Computed values

Crystal; Symmetry; Method; Result
Rb3CuHg2F9; C2/m; HSE06; magnitude of the largest Cu magnetic moment within atomic spheres 0.82 μB
Ba4Nb3O12; P63mc; HSE06; magnitude of the largest O magnetic moment within atomic spheres 0.12 μB
alpha-MnTe2O5; -; HSE06; magnitude of the largest Mn magnetic moment within atomic spheres 4.39 μB
K2Co3V2O8(OH)2; C2/m; HSE06; magnitude of the largest Co magnetic moment within atomic spheres 2.61 μB
C8H6Br2CuN2; C2/m; HSE06; magnitude of the largest Cu magnetic moment within atomic spheres 0.63 μB
Ba2CaGaTe5; Cmc21; HSE06; magnitude of the largest Te magnetic moment within atomic spheres 0.35 μB
Ba3InSn2O9; P-3m1; HSE06; magnitude of the largest O magnetic moment within atomic spheres 0.15 μB
Rb2Cu3FeF12; C2/m; HSE06; "magnitude of the largest Fe magnetic moment within atomic spheres 4.07 μB; magnitude of the largest Cu magnetic moment within atomic spheres 1.07 μB; magnitude of the largest F magnetic moment within atomic spheres 0.14 μB"